First-principles data

monoclinic Pt2Ba6P in C2/m / r2SCAN+rVV10 / unscreened plasma energy of free electrons: 1.59 eV / least unscreened plasma energy over polarisations: 1.36 eV / lowest plasmon: 6.17 eV / sunlight absorbed by an opaque piece: 62 % / daylight through a 10 nm film: 63 % / width of hyperbolic range: 0.00 eV
rhombohedral Co15Fe2La2 in R-3m / r2SCAN meta-GGA / field gradient Vzz (La): 7.70 ×10²¹ V/m² / field gradient's asymmetry (La): 0.00 / quadrupole coupling size (La): 38.4 MHz / highest NQR line (La): 8.22 MHz / field gradient Vzz (Fe): 1.75 ×10²¹ V/m² / field gradient's asymmetry (Fe): 0.00